HSE06 + Boltzmann transport with a constant mean free path run on Be17Nb2 (R-3m), after r2SCAN structural relaxation (remark: the same calculation in r2SCAN missed its lab check) finished: low-field ordinary Hall constant at 295 K for a field applied along the a direction (positive if hole-like) = 4.09 ×10⁻¹⁰ m³/C, low-field ordinary Hall coeff. (295 K, B ∥ c, n-type negative) = 0.830 ×10⁻¹⁰ m³/C, 295 K ordinary Hall coeff. (low field, avg. over directions, − for electrons, + for holes) = 3.00 ×10⁻¹⁰ m³/C
HSE06 + Boltzmann transport with a constant mean free path run on CuZr2 (I4/mmm), after r2SCAN structural relaxation (remark: the same calculation in r2SCAN missed its lab check; the lattice has imaginary phonons at 295 K in one or more functionals; the mean Hall coefficient's sign depends on the scattering that is assumed) finished: low-field ordinary Hall constant at 295 K for a field applied along the a direction (positive if hole-like) = -2.62 ×10⁻¹⁰ m³/C, low-field ordinary Hall coeff. (295 K, B ∥ c, n-type negative) = -2.64 ×10⁻¹⁰ m³/C, 295 K ordinary Hall coeff. (low field, avg. over directions, − for electrons, + for holes) = -2.62 ×10⁻¹⁰ m³/C
HSE06 + Boltzmann transport with a constant relaxation time run on Cu4Sc3Si4 (Immm), relaxed using the r2SCAN functional, a the shortest axis and c the longest (remark: the same calculation in r2SCAN missed its lab check on Hall coefficients for a constant mean free path; a component's sign depends on the scattering that is assumed; so anisotropic that a polycrystal's value can lie far from the mean) finished: low-field ordinary Hall constant at 295 K for a field applied along the a direction (positive if hole-like) = 5.55 ×10⁻¹⁰ m³/C, ordinary RH (B ∥ b, B → 0, 295 K) = -0.914 ×10⁻¹⁰ m³/C, low-field ordinary Hall coeff. (295 K, B ∥ c, n-type negative) = 10.0 ×10⁻¹⁰ m³/C, 295 K ordinary Hall coeff. (low field, avg. over directions, − for electrons, + for holes) = 4.88 ×10⁻¹⁰ m³/C
r2SCAN + Boltzmann transport with a constant relaxation time run on LaRhSi (P2_13), after r2SCAN structural relaxation (remark: this method missed its lab check on Hall coefficients for a constant mean free path) finished: ordinary low-field Hall coefficient RH at 295 K (negative for electrons) = 10.9 ×10⁻¹⁰ m³/C
LAK + Boltzmann transport with a constant relaxation time run on InNiY (P-62m), after r2SCAN structural relaxation (remark: the same calculation in r2SCAN missed its lab check on Hall coefficients for a constant mean free path; so anisotropic that a polycrystal's value can lie far from the mean) finished: low-field ordinary Hall constant at 295 K for a field applied along the a direction (positive if hole-like) = 1.69 ×10⁻¹⁰ m³/C, low-field ordinary Hall coeff. (295 K, B ∥ c, n-type negative) = 9.65 ×10⁻¹⁰ m³/C, 295 K ordinary Hall coeff. (low field, avg. over directions, − for electrons, + for holes) = 4.34 ×10⁻¹⁰ m³/C
r2SCAN with spin–orbit coupling + Boltzmann transport with a constant mean free path run on LaCoGe3 (I4mm), r2SCAN structure (remark: the same calculation in r2SCAN missed its lab check) finished: low-field ordinary Hall constant at 295 K for a field applied along the a direction (positive if hole-like) = 0.521 ×10⁻¹⁰ m³/C, low-field ordinary Hall coeff. (295 K, B ∥ c, n-type negative) = 1.87 ×10⁻¹⁰ m³/C, 295 K ordinary Hall coeff. (low field, avg. over directions, − for electrons, + for holes) = 0.971 ×10⁻¹⁰ m³/C
PBEsol + Boltzmann transport with a constant mean free path run on AuGaLi2 (F-43m), after r2SCAN structural relaxation (remark: the same calculation in r2SCAN missed its lab check) finished: ordinary low-field Hall coefficient RH at 295 K (negative for electrons) = 0.540 ×10⁻¹⁰ m³/C
PBEsol + Boltzmann transport with a constant mean free path run on L12 Ni3Ge (Pm-3m), r2SCAN structure (remark: the same calculation in r2SCAN missed its lab check; the mean Hall coefficient's sign depends on the scattering that is assumed) finished: ordinary low-field Hall coefficient RH at 295 K (negative for electrons) = 1.13 ×10⁻¹⁰ m³/C
LAK + Boltzmann transport with a constant relaxation time run on GeHfRh (P-62m), after r2SCAN structural relaxation (remark: the same calculation in r2SCAN missed its lab check on Hall coefficients for a constant mean free path) finished: low-field ordinary Hall constant at 295 K for a field applied along the a direction (positive if hole-like) = 1.18 ×10⁻¹⁰ m³/C, low-field ordinary Hall coeff. (295 K, B ∥ c, n-type negative) = 6.05 ×10⁻¹⁰ m³/C, 295 K ordinary Hall coeff. (low field, avg. over directions, − for electrons, + for holes) = 2.80 ×10⁻¹⁰ m³/C
r2SCAN + Boltzmann transport with electron-phonon scattering run on NiPRh (P4/nmm) (remark: this method missed its lab check on Hall coefficients for a constant mean free path) finished: low-field ordinary Hall constant at 295 K for a field applied along the a direction (positive if hole-like) = -5.76 ×10⁻¹⁰ m³/C, low-field ordinary Hall coeff. (295 K, B ∥ c, n-type negative) = -1.42 ×10⁻¹⁰ m³/C, 295 K ordinary Hall coeff. (low field, avg. over directions, − for electrons, + for holes) = -4.32 ×10⁻¹⁰ m³/C, phonon-limited Hall mobility at 295 K from direction-averaged transport coefficients = 22 cm²/(V s)
r2SCAN + Boltzmann transport with a constant mean free path run on BRuTa (Pmma), r2SCAN-relaxed structure, b < c < a (remark: this method missed its lab check; a component's sign depends on the scattering that is assumed; so anisotropic that a polycrystal's value can lie far from the mean) finished: low-field ordinary Hall constant at 295 K for a field applied along the a direction (positive if hole-like) = -1.14 ×10⁻¹⁰ m³/C, ordinary RH (B ∥ b, B → 0, 295 K) = -7.12 ×10⁻¹⁰ m³/C, low-field ordinary Hall coeff. (295 K, B ∥ c, n-type negative) = -2.47 ×10⁻¹⁰ m³/C, 295 K ordinary Hall coeff. (low field, avg. over directions, − for electrons, + for holes) = -3.58 ×10⁻¹⁰ m³/C
PBEsol + Boltzmann transport with a constant mean free path run on EuGe2-type CaSi2 (P-3m1), r2SCAN structure (remark: the same calculation in r2SCAN missed its lab check; the mean Hall coefficient's sign depends on the scattering that is assumed) finished: low-field ordinary Hall constant at 295 K for a field applied along the a direction (positive if hole-like) = -3.42 ×10⁻¹⁰ m³/C, low-field ordinary Hall coeff. (295 K, B ∥ c, n-type negative) = -10.5 ×10⁻¹⁰ m³/C, 295 K ordinary Hall coeff. (low field, avg. over directions, − for electrons, + for holes) = -5.79 ×10⁻¹⁰ m³/C
LAK + Boltzmann transport with a constant mean free path run on thiospinel CuRh2S4, after r2SCAN structural relaxation (remark: the same calculation in r2SCAN missed its lab check; the mean Hall coefficient's sign depends on the scattering that is assumed) finished: ordinary low-field Hall coefficient RH at 295 K (negative for electrons) = -0.190 ×10⁻¹⁰ m³/C
r2SCAN + Boltzmann transport with a constant mean free path run on SiSrZn (P6_3/mmc), after r2SCAN structural relaxation (remark: this method missed its lab check; the mean Hall coefficient's sign depends on the scattering that is assumed; may not be converged; the bands' parts of the mean Hall coefficient nearly cancel, so unequal scattering could change even its sign; so anisotropic that a polycrystal's value can lie far from the mean) finished: low-field ordinary Hall constant at 295 K for a field applied along the a direction (positive if hole-like) = -21.8 ×10⁻¹⁰ m³/C, low-field ordinary Hall coeff. (295 K, B ∥ c, n-type negative) = 3.74 ×10⁻¹⁰ m³/C, 295 K ordinary Hall coeff. (low field, avg. over directions, − for electrons, + for holes) = -13.3 ×10⁻¹⁰ m³/C
HSE06 + Boltzmann transport with a constant mean free path run on As2Ru2Sr (I4/mmm), after r2SCAN structural relaxation (remark: the same calculation in r2SCAN missed its lab check; the mean Hall coefficient's sign depends on the scattering that is assumed) finished: low-field ordinary Hall constant at 295 K for a field applied along the a direction (positive if hole-like) = 4.57 ×10⁻¹⁰ m³/C, low-field ordinary Hall coeff. (295 K, B ∥ c, n-type negative) = -11.3 ×10⁻¹⁰ m³/C, 295 K ordinary Hall coeff. (low field, avg. over directions, − for electrons, + for holes) = -0.730 ×10⁻¹⁰ m³/C
LAK + Boltzmann transport with a constant mean free path run on NbPS (Immm), relaxed using the r2SCAN functional, a the shortest axis and c the longest (remark: the same calculation in r2SCAN missed its lab check; so anisotropic that a polycrystal's value can lie far from the mean) finished: low-field ordinary Hall constant at 295 K for a field applied along the a direction (positive if hole-like) = 3.16 ×10⁻¹⁰ m³/C, ordinary RH (B ∥ b, B → 0, 295 K) = -13.1 ×10⁻¹⁰ m³/C, low-field ordinary Hall coeff. (295 K, B ∥ c, n-type negative) = -2.10 ×10⁻¹⁰ m³/C, 295 K ordinary Hall coeff. (low field, avg. over directions, − for electrons, + for holes) = -4.00 ×10⁻¹⁰ m³/C
r2SCAN with spin–orbit coupling + Boltzmann transport with a constant mean free path run on half-Heusler AgMgSb, after r2SCAN structural relaxation (remark: the same calculation in r2SCAN missed its lab check; without dispersion, so weakly bound layers or chains may lie too far apart; the mean Hall coefficient's sign depends on the scattering that is assumed) finished: ordinary low-field Hall coefficient RH at 295 K (negative for electrons) = -7.43 ×10⁻¹⁰ m³/C
r2SCAN with spin–orbit coupling + Boltzmann transport with a constant mean free path run on Sb (Pm-3m), after r2SCAN structural relaxation (remark: the same calculation in r2SCAN missed its lab check; without dispersion, so weakly bound layers or chains may lie too far apart; the lattice has imaginary phonons at 295 K in one or more functionals) finished: ordinary low-field Hall coefficient RH at 295 K (negative for electrons) = 0.153 ×10⁻¹⁰ m³/C
HSE06 + Boltzmann transport with a constant mean free path run on CuGeSc (P-62m), after r2SCAN structural relaxation (remark: the same calculation in r2SCAN missed its lab check; the mean Hall coefficient's sign depends on the scattering that is assumed; so anisotropic that a polycrystal's value can lie far from the mean) finished: low-field ordinary Hall constant at 295 K for a field applied along the a direction (positive if hole-like) = -24.8 ×10⁻¹⁰ m³/C, low-field ordinary Hall coeff. (295 K, B ∥ c, n-type negative) = 41.8 ×10⁻¹⁰ m³/C, 295 K ordinary Hall coeff. (low field, avg. over directions, − for electrons, + for holes) = -2.57 ×10⁻¹⁰ m³/C
LAK + Boltzmann transport with a constant relaxation time run on LuNiP (P6_3/mmc), after r2SCAN structural relaxation (remark: the same calculation in r2SCAN missed its lab check on Hall coefficients for a constant mean free path) finished: low-field ordinary Hall constant at 295 K for a field applied along the a direction (positive if hole-like) = -1.44 ×10⁻¹⁰ m³/C, low-field ordinary Hall coeff. (295 K, B ∥ c, n-type negative) = 8.99 ×10⁻¹⁰ m³/C, 295 K ordinary Hall coeff. (low field, avg. over directions, − for electrons, + for holes) = 2.03 ×10⁻¹⁰ m³/C
HSE06 + Boltzmann transport with a constant relaxation time run on Te3Zr (P2_1/m), structure optimized with r2SCAN, axes chosen so that c > a > b (remark: the same calculation in r2SCAN missed its lab check on Hall coefficients for a constant mean free path; without dispersion, so weakly bound layers or chains may lie too far apart; a component's sign depends on the scattering that is assumed; so anisotropic that a polycrystal's value can lie far from the mean; numerically unsure, as it hardly conducts in one direction) finished: 295 K ordinary Hall coeff. (low field, avg. over directions, − for electrons, + for holes) = -16.8 ×10⁻¹⁰ m³/C
LAK + Boltzmann transport with a constant relaxation time run on B4C3Ni4Y3 (I4/mmm), after r2SCAN structural relaxation (remark: the same calculation in r2SCAN missed its lab check on Hall coefficients for a constant mean free path) finished: low-field ordinary Hall constant at 295 K for a field applied along the a direction (positive if hole-like) = -5.58 ×10⁻¹⁰ m³/C, low-field ordinary Hall coeff. (295 K, B ∥ c, n-type negative) = -5.26 ×10⁻¹⁰ m³/C, 295 K ordinary Hall coeff. (low field, avg. over directions, − for electrons, + for holes) = -5.47 ×10⁻¹⁰ m³/C
r2SCAN + Boltzmann transport with a constant relaxation time run on SrPd2Si2 (I4/mmm), r2SCAN structure (remark: this method missed its lab check on Hall coefficients for a constant mean free path; a component's sign depends on the scattering that is assumed) finished: low-field ordinary Hall constant at 295 K for a field applied along the a direction (positive if hole-like) = 1.11 ×10⁻¹⁰ m³/C, low-field ordinary Hall coeff. (295 K, B ∥ c, n-type negative) = -0.497 ×10⁻¹⁰ m³/C, 295 K ordinary Hall coeff. (low field, avg. over directions, − for electrons, + for holes) = 0.578 ×10⁻¹⁰ m³/C
r2SCAN + Boltzmann transport with a constant mean free path run on Ge2PbSr2 (Cmmm), r2SCAN cell and atomic positions, with b > c > a (remark: this method missed its lab check; a component's sign depends on the scattering that is assumed) finished: low-field ordinary Hall constant at 295 K for a field applied along the a direction (positive if hole-like) = 3.60 ×10⁻¹⁰ m³/C, ordinary RH (B ∥ b, B → 0, 295 K) = 0.546 ×10⁻¹⁰ m³/C, low-field ordinary Hall coeff. (295 K, B ∥ c, n-type negative) = 5.83 ×10⁻¹⁰ m³/C, 295 K ordinary Hall coeff. (low field, avg. over directions, − for electrons, + for holes) = 3.33 ×10⁻¹⁰ m³/C
r2SCAN + Boltzmann transport with a constant relaxation time run on Cu2InLu2 (P4/mbm), after r2SCAN structural relaxation (remark: this method missed its lab check on Hall coefficients for a constant mean free path; so anisotropic that a polycrystal's value can lie far from the mean) finished: low-field ordinary Hall constant at 295 K for a field applied along the a direction (positive if hole-like) = 2.47 ×10⁻¹⁰ m³/C, low-field ordinary Hall coeff. (295 K, B ∥ c, n-type negative) = 2.60 ×10⁻¹⁰ m³/C, 295 K ordinary Hall coeff. (low field, avg. over directions, − for electrons, + for holes) = 2.51 ×10⁻¹⁰ m³/C
PBEsol + Boltzmann transport with a constant relaxation time run on HfSn (P2_13), after r2SCAN structural relaxation (remark: the same calculation in r2SCAN missed its lab check on Hall coefficients for a constant mean free path; the lattice has imaginary phonons at 295 K in one or more functionals) finished: ordinary low-field Hall coefficient RH at 295 K (negative for electrons) = 1.68 ×10⁻¹⁰ m³/C
PBEsol + Boltzmann transport with a constant mean free path run on monoclinic Nb6C5 (C2/m), r2SCAN structure, axes c < a < b (remark: the same calculation in r2SCAN missed its lab check) finished: 295 K ordinary Hall coeff. (low field, avg. over directions, − for electrons, + for holes) = -2.41 ×10⁻¹⁰ m³/C
r2SCAN + Boltzmann transport with a constant mean free path run on Au2Si2Y (I4/mmm), after r2SCAN structural relaxation (remark: this method missed its lab check) finished: low-field ordinary Hall constant at 295 K for a field applied along the a direction (positive if hole-like) = 4.02 ×10⁻¹⁰ m³/C, low-field ordinary Hall coeff. (295 K, B ∥ c, n-type negative) = 2.58 ×10⁻¹⁰ m³/C, 295 K ordinary Hall coeff. (low field, avg. over directions, − for electrons, + for holes) = 3.54 ×10⁻¹⁰ m³/C
LAK + Boltzmann transport with a constant relaxation time run on CaCd2 (P6_3/mmc), after r2SCAN structural relaxation (remark: the same calculation in r2SCAN missed its lab check on Hall coefficients for a constant mean free path) finished: low-field ordinary Hall constant at 295 K for a field applied along the a direction (positive if hole-like) = 9.93 ×10⁻¹⁰ m³/C, low-field ordinary Hall coeff. (295 K, B ∥ c, n-type negative) = 3.10 ×10⁻¹⁰ m³/C, 295 K ordinary Hall coeff. (low field, avg. over directions, − for electrons, + for holes) = 7.65 ×10⁻¹⁰ m³/C
r2SCAN with spin–orbit coupling + Boltzmann transport with a constant relaxation time run on δ-Ga (R-3m), after r2SCAN structural relaxation (remark: the same calculation in r2SCAN missed its lab check on Hall coefficients for a constant mean free path; the mean Hall coefficient's sign depends on the scattering that is assumed) finished: low-field ordinary Hall constant at 295 K for a field applied along the a direction (positive if hole-like) = 0.379 ×10⁻¹⁰ m³/C, low-field ordinary Hall coeff. (295 K, B ∥ c, n-type negative) = 1.77 ×10⁻¹⁰ m³/C, 295 K ordinary Hall coeff. (low field, avg. over directions, − for electrons, + for holes) = 0.842 ×10⁻¹⁰ m³/C
r2SCAN with spin–orbit coupling + Boltzmann transport with a constant relaxation time run on AgSiY (P-62m), after r2SCAN structural relaxation (remark: the same calculation in r2SCAN missed its lab check on Hall coefficients for a constant mean free path; so anisotropic that a polycrystal's value can lie far from the mean) finished: low-field ordinary Hall constant at 295 K for a field applied along the a direction (positive if hole-like) = -55.6 ×10⁻¹⁰ m³/C, low-field ordinary Hall coeff. (295 K, B ∥ c, n-type negative) = 82.4 ×10⁻¹⁰ m³/C, 295 K ordinary Hall coeff. (low field, avg. over directions, − for electrons, + for holes) = -9.61 ×10⁻¹⁰ m³/C
PBEsol + Boltzmann transport with electron-phonon scattering run on NiAs-type CuSn (P63/mmc) (remark: the same calculation in r2SCAN missed its lab check on Hall coefficients for a constant mean free path) finished: low-field ordinary Hall constant at 295 K for a field applied along the a direction (positive if hole-like) = -0.370 ×10⁻¹⁰ m³/C, low-field ordinary Hall coeff. (295 K, B ∥ c, n-type negative) = -0.866 ×10⁻¹⁰ m³/C, 295 K ordinary Hall coeff. (low field, avg. over directions, − for electrons, + for holes) = -0.535 ×10⁻¹⁰ m³/C, phonon-limited Hall mobility at 295 K from direction-averaged transport coefficients = 10 cm²/(V s)